DFT results

| formula | space group | system | theory | remark | result |
|---|---|---|---|---|---|
| corundum-type Ga2O3 | - | interstitial Co (Co_i) | DD-RSH-CAM | a lower state may be missing; a charge may not be stable; the carriers may be the host's own; a further charge may be stable; this method missed its lab check | highest stable charge state 4 e |
| WCl3* → WCl2* + Cl* on W(110) | - | - | rev-vdW-DF2 | this method puts whole depositions too far uphill | reaction energy relative to isolated adsorbed species, without coadsorbate interactions -0.89 eV |
| In-Ga-Zn oxide (amorphous, 3:2:1 metal atomic ratio) | - | O atom (neighbours In at 2.16 Å (which has 5 O), In at 2.17 Å (6 O), In at 2.28 Å (4 O), In at 2.59 Å (5 O); 3.4 Å from the defect) at an O vacancy (charge 0; the missing O was bonded to 2 In and 2 Ga; nearest metals In at 2.1 Å, In at 2.1 Å, Ga at 2.1 Å, Ga at 2.4 Å and In at 3.5 Å) | r²SCAN | not checked against measurements; a learned potential made the glass; with the core hole its sign may differ | initial-state contribution to the O 1s binding energy shift from the average over O atoms in the defect-free film -0.65 eV; initial-state contribution to the O 1s binding energy shift, referenced to the same atom with no defect present -0.34 eV |
| beta-N4Si3 | P6_3/m, #176 | Mg atom occupying a Si lattice site (Mg_Si), neutral charge state, spin moment 2 μB, defect density 1×10²⁰ cm⁻³ | HSE06 (partly with r2SCAN force constants) + T-matrix and Boltzmann transport | the same calculation in r2SCAN missed its lab check; leaves out scattering by the defect's spin or reorientation; this method makes the pure crystal's conductivity far too high; the force constants are rough | average phonon-defect relaxation rate 1/τ at 2 THz, mass mismatch only 0.0023 ns⁻¹; average phonon-defect relaxation rate 1/τ at 3 THz, mass mismatch only 0.016 ns⁻¹; average phonon-defect relaxation rate 1/τ at 4 THz, mass mismatch only 0.039 ns⁻¹; average phonon-defect relaxation rate 1/τ at 6 THz, mass mismatch only 0.26 ns⁻¹; average phonon-defect relaxation rate 1/τ at 8 THz, mass mismatch only 0.95 ns⁻¹; average phonon-defect relaxation rate 1/τ at 12 THz, mass mismatch only 1.4 ns⁻¹ |
| monoclinic AlCu | C2/m, #12 | Co atom occupying an Al lattice site (Co_Al), Al site, Wyckoff position 4i, nearest neighbor Cu at 2.50 Å, β = 125° | GGA-PBEsol | - | Co defect site moment along the supercell's total magnetic moment 1.30 Bohr magnetons |
| elementary step CH2CHCCH2* + O* → CH2CCHCH* + OH* on Ir(111) | - | - | RPBE//rev-vdW-DF2 | - | activation barrier with respect to the separately adsorbed reactants 1.48 eV |
| W(NtBu)2(NMe2)2 adsorbed on bare Mo(110) | - | coverage 0.65 per nm², reacted: split into WC10H24N3 (on Mo) and C2H6N (on Mo), 1 W-N bond opened | vdW-DF2 | the same calculation in r2SCAN+rVV10 missed its lab check; other products may be lower | E_ads for reactive adsorption from the gas phase (negative if exothermic) -3.00 eV |
| Si-doped polar orthorhombic HfO2 (Pca2₁) with Si on 6.25% of cation sites | - | unstressed, one Hf30Si2O64 special quasi-random structure, single-domain, long axis labelled 1, positive 3 along the polarization relative to the fluorite parent phase | r2SCAN+rVV10 | not checked against measurements | elastic tensor component C11 306 GPa; elastic tensor component C22 396 GPa; elastic tensor component C33 390 GPa; elastic tensor component C23 139 GPa; elastic tensor component C13 86 GPa; elastic tensor component C12 127 GPa |
| am-InGaZnO4 | - | In atom (bonded to 5 O and 1 H; to 6 O without the defect; 2.14 Å from the defect) at an O vacancy holding two H (charge 0; as two H on metals; the missing O was bonded to 3 In and 1 Zn; nearest metals In at 2.1 Å, In at 2.3 Å, Zn at 2.3 Å, In at 2.4 Å and Zn at 2.9 Å) | r²SCAN | not checked against measurements; a learned potential made the glass; includes a lasting rearrangement of the glass; with the core hole its sign may differ | initial-state contribution to the In 1s binding energy shift from the average over In atoms in the defect-free film 0.11 eV; initial-state contribution to the In 1s binding energy shift, referenced to the same atom with no defect present 0.43 eV |
| clean (0001) facet of Ru | - | (cyclopentadienyl)tris(dimethylamido)hafnium adsorbed on a full inhibitor layer of butylphosphonic acid (bound by BuPO3H2 → PC4H10O3* + ½ H2; 5.7 per nm²), less one molecule per cell,, surface cell area 1.57 nm² | rev-vdW-DF2//r2SCAN+rVV10 | not checked against measurements; the reference layer relaxed to a lower form | energy of molecular adsorption, with negative values meaning bound -0.56 eV |
| CH2C(C)NH2* → CH2CC* + NH2* on the Mo/N-terminated β-Mo2N(001) surface | - | - | optB88-vdW//rev-vdW-DF2 | not checked against measurements; the program warned about an electronic state | reaction energy relative to isolated adsorbed species, without coadsorbate interactions -0.39 eV |
| the aqueous cleavage of the Si-Si bond of SiH2(SiH3)-SiH3 (a cluster model of silicon) by HO2⁻ (keeping its O-O bond) | - | 3 further explicit waters, etchant at 1 mol/L, associative path | ωB97M-V/SMD//B3LYP-D4 | this method missed its lab check; rough, as its top isn't a saddle | gas-phase electronic term ΔE‡_gas of the Gibbs energy of activation at 25 °C -48.7 kJ mol⁻¹; continuum solvation correction ΔΔG_solv to the free-energy barrier at 25 °C 60.3 kJ mol⁻¹; ΔZPVE term in ΔG‡ (25 °C) 2.6 kJ mol⁻¹; thermal enthalpy part of the Gibbs energy barrier at 25 °C 1.7 kJ mol⁻¹; entropic contribution (−TΔS‡) to the Gibbs free energy of activation at 25 °C 46.3 kJ mol⁻¹ |
| amorphous In2O3 | - | O atom (bonded to 4 In; to 3 In without the defect; 3.66 Å from the defect) at an O vacancy holding one H (charge -1; as H on metal; the missing O was bonded to 3 In; nearest metals In at 2.1 Å, In at 2.4 Å, In at 2.5 Å, In at 3.2 Å and In at 3.6 Å) | HSE06 on r2SCAN geometries | such values missed their lab check; a learned potential made the glass; it may ionize in a larger cell; metals trap two of the electrons, and in HSE06 such forms are almost never as stable as charge +1; includes a lasting rearrangement of the glass | C_Q(¹⁷O) 2.27 MHz |
| F2 on the bare (101) surface of anatase TiO2 | - | molecular adsorption, coverage 0.86 nm⁻² | RPBE-D3//r2SCAN+rVV10 | not checked against measurements; at best metastable, as a reacted form is lower in r2SCAN+rVV10 | adsorption energy, defined as E(adsorbate/surface) − E(surface) − E(free adsorbate) -0.12 eV |
| the second transition state in the aqueous cleavage of the Si-N bond of Si(NH2)2(OH)-NHSiH3 (a cluster model of silicon nitride) by NH2O⁻ | - | 3 further explicit waters, etchant at 1 mol/L, associative path; at this point: H transfer | B3LYP-D4/C-PCM | - | r(Si–N_leaving) 1.957 Å; abs(ν_imag) 910 cm⁻¹ |
| tetragonal NTi2 | P4_2/mnm, #136 | Sn diffusion via vacancies, on the Ti sublattice, in a pair with one Ti vacancy | RPBE on r2SCAN geometries | the same calculation in r2SCAN missed its lab check | activation energy for diffusion with a frozen-in vacancy concentration 0.91 eV |
| quartz (O2Si) | P3_221, #154 | interstitial Na (Na_i), at the lowest point of the migration energy curve | HSE | not checked against measurements | relaxation volume for q = +1, EF at the VBM 13.3 Å3; relaxation volume ΔV_rel of the +1 charge state, Fermi energy at the conduction band edge 30.1 Å3 |
| bare WC(0001), ending in W | - | reaction H2 → H* + H*, 0.88 nm² cell | r2SCAN+rVV10 | not checked against measurements | adsorbed-product state energy with respect to the isolated reactants (with annealing of the surface) -2.30 eV |
| gaseous AlMe(NMe3)⁺ | - | doublet, cation of: methyl(trimethylamine)aluminium | ωB97X-D3(BJ) | - | zero-point energy correction 4.350 eV |
| Pt/Pt(111), single adatom at a B-type step | - | - | transition-state theory on r2SCAN+rVV10 with PBEsol's prefactor | this method missed its lab check on barriers; the slab's magnetism may be an artefact | single-path rate of adatom descent at the step via the hopping mechanism at 25 °C 0.27 s⁻¹; single-path rate of adatom descent at the step via the hopping mechanism at 100 °C 100 s⁻¹; single-path rate of adatom descent at the step via the hopping mechanism at 250 °C 93000 s⁻¹; single-path rate of adatom descent at the step via the hopping mechanism at 400 °C 4e+06 s⁻¹ |
| gaseous W(HCOO)(OH)Cl2 | - | - | ωB97M-V//ωB97X-D3(BJ) | the singlet is spin-contaminated, so the true gap may be twice this; strong spin-orbit coupling is left out | ΔE(triplet → singlet) 32.4 kJ mol⁻¹ |
| loss of I⁻ from SiCl2I2 on gas-phase electron attachment to leave neutral SiCl2I | - | - | B2GP-PLYP-D3(BJ)//ωB97X-D3(BJ) | not checked against measurements | minimum energy thermochemically required for the reaction at 0 K 0.06 eV |
| regular Hf-O bond near the interface of monoclinic HfO2(001) on amorphous SiO2 | - | 0.3 Å into the monoclinic HfO2 from interface 1, total charge 0, reaction: Hf-O + H2O → Hf-OH + H-O | r²SCAN | one path at one site in one model; not checked against measurements | energy of the initial state with respect to the neutral site plus free H2O -0.90 eV; relative energy of the transition state (zero: separated neutral site and H2O gas molecule) 0.58 eV; final-state energy relative to the isolated neutral site and gas-phase H2O -0.31 eV |
| the gas-phase reaction Si(CH3)3(N(CH3)2) + SiH(OSiH3)3 → Si(CH3)3(Si(OSiH3)3) + HN(CH3)2 | - | second reactant: a molecular model of a hydride; surface modeled: silica | PBE0-D3(BJ)//ωB97X-D3(BJ) | not checked against measurements | ΔHr(T = 298 K) 54.4 kJ mol⁻¹ |